Calculated properties

With RPBE, we obtain for the Nb2ZrC2 (0 1 0) surface [Immm] a RPBE Ead(CO) of -3.27 eV.